DFT results

SiHCl3 adsorbed on Co/Si-terminated CoSi(100) precovered with 20.5 Co per nm² (1.17 nm² cell) was studied in rev-vdW-DF2 (remark: it may split as it lands), where its shortest bond from adsorbate Cl to surface Co equals 2.42 Å, its longest Cl-Si bond length within the adsorbate equals 2.08 Å and its Si-H bond length within the adsorbate equals 1.48 Å.